Calculated properties

crystal; symmetry; case; functional; remark; result
amorphous In-Ga-Zn oxide (In:Ga:Zn = 2:1:1); -; "O atom (bonded to 1 In, 1 Ga and 2 Zn; 2.84 Å from the defect) at interstitial H (charge -1; as H on metal; nearest metals Zn at 1.6 Å, In at 2.1 Å, Ga at 2.7 Å, Zn at 2.8 Å and In at 3.2 Å)"; r²SCAN; "such values missed their lab check; a learned potential made the glass; usually not the lowest form at this charge"; "C_Q(¹⁷O) 3.17 MHz; asymmetry parameter of the nuclear quadrupole interaction 0.62"
rhombohedral Na5Sn2; R-3m, rhombohedral; r²SCAN geometry; r2SCAN + Boltzmann transport with a constant mean free path; this method missed its lab check; "Hall carrier concentration nH at 295 K (from the magnitude of the mean RH) 0.845 ×10²² cm⁻³; μ_Hall/ℓ (T = 295 K, MFP ℓ in nm) 2.09 cm²/Vs"